{"compound": "rhombohedral Al3Ca", "space_group": "R-3m, no. 166", "method": "DFT-r2SCAN", "shear modulus of elasticity [GPa]": 36, "elastic modulus (E) [GPa]": 90}